{"compound": "CoFe2TcO6 (cobalt iron technetium oxide)", "space_group": "No. 146", "method": "r²SCAN+U", "magnetic moment [μB/atom]": 0.40}
{"compound": "Rb3S12Sb3Y4", "space_group": "No. 2", "method": "HSE06", "calculated band gap [eV]": 2.49}
{"compound": "LiLuO2 (lithium lutetium oxide)", "space_group": "No. 61", "method": "HSE06", "formation energy [eV/atom]": -3.00}
{"compound": "Na2CdS2 (sodium cadmium sulfide)", "space_group": "No. 72", "method": "r2SCAN", "density [g/cm³]": 3.13, "energy above competing phases [meV/atom]": 43, "cohesive energy [eV/atom]": 2.90}
{"compound": "Na2CrCl4 (sodium chromium chloride)", "space_group": "No. 15", "method": "r²SCAN+U+rVV10", "formation energy [eV/atom]": -1.72}
{"compound": "pyrochlore Gd2Hf2O7", "method": "r2SCAN", "largest atomic moment [μB]": 6.86, "magnetisation [T]": 0.00, "lead of parallel spins over the best other order [meV per magnetic atom]": -2}
{"compound": "MnNi3CuZn", "space_group": "C2", "method": "r2SCAN", "volume [Å³/atom]": 11.6}
{"compound": "Br7STa3", "space_group": "No. 8", "method": "r2SCAN", "electronic permittivity by r2SCAN": 5.96}